First-principles data

Task: estimate the DFT-PBE result for paraelectric LiNbO3 ((0001) in-plane biaxial strain of +1%, no out-of-plane cell relaxation).
Answer: E(ε) − E(0) 1.854 meV per atom and ⟨σ∥⟩ (tension positive) 3.183 GPa

Q: What does PET-MAD-S 1.6 (machine-learned potential) give for Co2PdNiGe4 (Pm, #6) (-0.75% biaxial strain parallel to (001))?
A: The E(ε) − E(0) is 1.117 meV per atom and the ⟨σ∥⟩ (tension positive) is -1.751 GPa.

Task: estimate the SevenNet-l3i5 (machine-learned potential) result for Nb2O5 (Pmmn, #59) ((001) in-plane biaxial strain of +2.4%, no out-of-plane cell relaxation).
Answer: E(ε) − E(0) 21.16 meV per atom and ⟨σ∥⟩ (tension positive) 9.204 GPa

Q: What does optB88-vdW give for WSTe (R3m, #160) (+1% biaxial strain parallel to (0001))?
A: The E(ε) − E(0) is 2.824 meV per atom and the ⟨σ∥⟩ (tension positive) is 2.002 GPa.

Task: estimate the DFT-PBEsol result for BaPbS2 (R-3m, #166) ([11-20] axis strained uniaxially by -2%).
Answer: E(ε) − E(0) 2.005 meV per atom and applied uniaxial stress (σ > 0 for tension) -1.084 GPa

Q: What does PET-OMAD-S (machine-learned potential) give for MgZnW2O8 (P2) (+1% uniaxial strain along [001], other dimensions held)?
A: The E(ε) − E(0) is 0.944 meV per atom and the applied uniaxial stress (σ > 0 for tension) is 2.692 GPa.

Q: What does GFN1-xTB (tight binding) give for a two-dimensional (2D) nanosheet of MoSSe (both in-plane lattice constants changed by +2%)?
A: The E(ε) − E(0) is 7.763 meV per atom and the average in-plane stress (tensile positive) is 1.880 N/m.

Q: What does PET-OMat-S (machine-learned potential) give for Nb2CN (P4/mmm, #123) (sheared by +3% between the [001] and [110] axes)?
A: The E(ε) − E(0) is 3.043 meV per atom and the shearing stress is 2.910 GPa.

Task: estimate the DFT-PBE result for rutile TiO2 (P42/mnm, #136) ([100] axis strained uniaxially by +2%).
Answer: E(ε) − E(0) 1.862 meV per atom and applied uniaxial stress (σ > 0 for tension) 2.892 GPa

Task: estimate the PET-MAD-S 1.6 (machine-learned potential) result for MgZnO2 (P-3m1, #164) ([11-20] axis strained uniaxially by +1.2%).
Answer: E(ε) − E(0) 1.102 meV per atom and applied uniaxial stress (σ > 0 for tension) 3.032 GPa

Task: estimate the DFT-PBEsol result for a two-dimensional (2D) nanosheet of W2MoS3Se3 (+2.4% in-plane uniaxial strain perpendicular to the shortest lattice vector).
Answer: E(ε) − E(0) 6.314 meV per atom and in-plane uniaxial stress (+ tensile, − compressive) 2.905 N/m

Q: What does PBE+D3(BJ) give for β-NaFeO2-type LiInS2 (sheared by +0.75% between the [100] and [010] axes)?
A: The E(ε) − E(0) is 0.062 meV per atom and the shearing stress is 0.119 GPa.

Task: estimate the PET-OMat-S+D3(BJ) (machine-learned potential) result for Mo4SSe7 (Cm, #8) ([010] axis strained uniaxially by -0.8%).
Answer: E(ε) − E(0) 0.616 meV per atom and applied uniaxial stress (σ > 0 for tension) -1.303 GPa

Q: What does PET-OMat-S (machine-learned potential) give for Al4HfZrC5 (R3m, #160) (+1.5% biaxial strain parallel to (0001))?
A: The E(ε) − E(0) is 7.341 meV per atom and the ⟨σ∥⟩ (tension positive) is 6.322 GPa.

Q: What does rigid-ion Morse (force field) give for Ba2ZrSnO6 (Fm-3m, #225) ((001) in-plane biaxial strain of +2%, no out-of-plane cell relaxation)?
A: The E(ε) − E(0) is 13.35 meV per atom and the ⟨σ∥⟩ (tension positive) is 7.003 GPa.

Q: What does PET-OMat-S (machine-learned potential) give for Fe3In2 (R-3m, #166) (-0.5% biaxial strain parallel to (0001))?
A: The E(ε) − E(0) is 0.549 meV per atom and the ⟨σ∥⟩ (tension positive) is -1.115 GPa.

Task: estimate the SevenNet-l3i5 (machine-learned potential) result for Hf3Mo2CrN6 (P3m1) (-1% uniaxial strain along [11-20]) (remark: not the ground state).
Answer: E(ε) − E(0) 0.887 meV per atom and applied uniaxial stress (σ > 0 for tension) -2.650 GPa

Q: What does PET-MAD-S 1.6 (machine-learned potential) give for MgZn3O4 (Cm) (+3.6% shear strain between [010] and [100])?
A: The E(ε) − E(0) is 1.964 meV per atom and the shearing stress is 1.490 GPa.

Task: estimate the vdW-DF2 result for a sheet of GaSe (+0.75% biaxial strain in its plane).
Answer: E(ε) − E(0) 0.812 meV per atom and average in-plane stress (tensile positive) 0.535 N/m

Q: What does PW91 give for LaAgOS (P3m1, #156) (sheared by +6.75% between the [1-100] and [0001] axes)?
A: The E(ε) − E(0) is 2.932 meV per atom and the shearing stress is 0.622 GPa.

Task: estimate the DFT-PBEsol result for cubic InN (-1.6% biaxial strain parallel to (001)).
Answer: E(ε) − E(0) 3.621 meV per atom and ⟨σ∥⟩ (tension positive) -2.258 GPa

Task: estimate the PET-MAD-S 1.6 (machine-learned potential) result for eta′-Cu6Sn5 (+2% biaxial strain parallel to (001)).
Answer: E(ε) − E(0) 5.746 meV per atom and ⟨σ∥⟩ (tension positive) 2.510 GPa

Task: estimate the DFT-PBEsol result for β-Si3N4 (P63/m, #176) (-0.8% biaxial strain parallel to (0001)).
Answer: E(ε) − E(0) 2.300 meV per atom and ⟨σ∥⟩ (tension positive) -4.456 GPa

Task: estimate the DFT-PBEsol result for ZrHfO4 (I-4m2, #119) (-1.5% biaxial strain parallel to (001)).
Answer: E(ε) − E(0) 5.526 meV per atom and ⟨σ∥⟩ (tension positive) -4.072 GPa

Q: What does SevenNet-0 (machine-learned potential) give for wurtzite ZnS (P63mc, #186) ((0001) in-plane biaxial strain of +2%, no out-of-plane cell relaxation)?
A: The E(ε) − E(0) is 8.146 meV per atom and the ⟨σ∥⟩ (tension positive) is 3.077 GPa.

Task: estimate the PET-OMAD-S (machine-learned potential) result for Sc2AgTiN4 (P-6m2, #187) ((0001) in-plane biaxial strain of -1.5%, no out-of-plane cell relaxation).
Answer: E(ε) − E(0) 7.292 meV per atom and ⟨σ∥⟩ (tension positive) -6.491 GPa

Task: estimate the DFT-PBE result for spinel ZnIn2O4 (Fd-3m, #227) (-1% biaxial strain parallel to (001)).
Answer: E(ε) − E(0) 1.738 meV per atom and ⟨σ∥⟩ (tension positive) -1.919 GPa

Q: What does DFT-PBEsol give for GaAlPSb (Pmm2, #25) (+2% biaxial strain parallel to (010))?
A: The E(ε) − E(0) is 8.078 meV per atom and the ⟨σ∥⟩ (tension positive) is 2.610 GPa.

Task: estimate the RPBE+D3 result for zinc-blende ZnSe (F-43m) (+1% biaxial strain in the (001) plane).
Answer: E(ε) − E(0) 0.787 meV per atom and ⟨σ∥⟩ (tension positive) 0.647 GPa

Task: estimate the PET-OMat-S (machine-learned potential) result for Fe3Ni2 (P4/mmm, #123) (-0.75% biaxial strain parallel to (100)).
Answer: E(ε) − E(0) 1.577 meV per atom and ⟨σ∥⟩ (tension positive) -2.989 GPa

Task: estimate the DFT-r2SCAN result for beta′-AgZn ((001) in-plane biaxial strain of -2.25%, no out-of-plane cell relaxation) (remark: doubtful).
Answer: E(ε) − E(0) 12.59 meV per atom

Q: What does PET-OMat-S (machine-learned potential) give for Cd4SeSTe2 (Pm, #6) (+1.2% biaxial strain parallel to (001))?
A: The E(ε) − E(0) is 1.782 meV per atom and the ⟨σ∥⟩ (tension positive) is 0.739 GPa.